Crystal, Symmetry, experiment, Functional, Result
orthorhombic CrPd, "Cmcm, No. 63", -, PBE, ρ 8.96 g/cm3; cohesive energy 3.83 eV per atom; total DOS at the Fermi energy 0.91 per eV per atom
monoclinic Li₅Mn₃O₈, "C2/m, No. 12", -, r2SCAN+U+rVV10, ρ 4.04 g/cm3; energy relative to competing phases 42 meV per atom
monoclinic Sr₂BiScO₆, "P2₁/c, No. 14", -, r²SCAN, ρ 6.31 g/cm3; energy relative to competing phases -57 meV per atom; cohesive energy 5.37 eV per atom
cubic Dy₅Rh₆Sn₁₈, "F4̄3m, No. 216", -, r²SCAN, ρ 8.78 g/cm3; energy relative to competing phases 58 meV per atom; total DOS at the Fermi energy 0.19 per eV per atom
Ag2Se, P212121, density 8.19 g/cm³, r2SCAN+D4, ρ 8.26 g/cm3; energy relative to competing phases -67 meV per atom; total DOS at the Fermi energy 0.02 per eV per atom
monoclinic K₂SrSnI₆, "P2/m, No. 10", -, r²SCAN, ρ 3.23 g/cm3; energy relative to competing phases 82 meV per atom; cohesive energy 2.78 eV per atom
trigonal NaSrLaH₆, "P3, No. 143", -, r²SCAN, ρ 3.39 g/cm3; energy relative to competing phases 5 meV per atom; cohesive energy 2.90 eV per atom
trigonal GdMg₂Au₃, "P3̄m1, No. 164", -, r²SCAN, ρ 10.98 g/cm3; cohesive energy 3.64 eV per atom; total DOS at the Fermi energy 0.49 per eV per atom
orthorhombic Cs₄AuCl₅, "Amm2, No. 38", -, r2SCAN+rVV10, ρ 4.62 g/cm3; energy relative to competing phases 49 meV per atom; cohesive energy 3.27 eV per atom
hexagonal Zr₅Sb₄, "P6₃/mcm, No. 193", -, r²SCAN, ρ 7.82 g/cm3; cohesive energy 5.07 eV per atom; total DOS at the Fermi energy 0.70 per eV per atom
monoclinic Bi₆Cd₃Te₂Cl₈, "C2/m, No. 12", -, r2SCAN+rVV10, ρ 6.19 g/cm3; energy relative to competing phases 46 meV per atom; cohesive energy 2.69 eV per atom
orthorhombic LiMnZnSb₂, "I2₁2₁2₁, No. 24", -, r²SCAN, ρ 5.11 g/cm3; energy relative to competing phases 141 meV per atom; cohesive energy 2.50 eV per atom; total DOS at the Fermi energy 0.24 per eV per atom
trigonal Ba₂CuO₂Cl, "P3̄m1, No. 164", -, r2SCAN+rVV10, ρ 4.57 g/cm3; cohesive energy 4.93 eV per atom
triclinic HP₂O₂F₃, "P1, No. 1", -, r2SCAN+D4, ρ 2.26 g/cm3; energy relative to competing phases 144 meV per atom
A7 P, -, "P (phase not stated): cohesive energy 3.43 eV per atom (0 K); P (yellow (white) phosphorus, I-43m): density 1.82 g/cm³ (293 K)", PBE, ρ 3.19 g/cm3; energy relative to competing phases 79 meV per atom; cohesive energy 3.43 eV per atom; total DOS at the Fermi energy 0.15 per eV per atom
monoclinic CuSiO₂F₂, "P2₁/m, No. 11", -, r2SCAN+rVV10, ρ 3.61 g/cm3; energy relative to competing phases 78 meV per atom; cohesive energy 5.11 eV per atom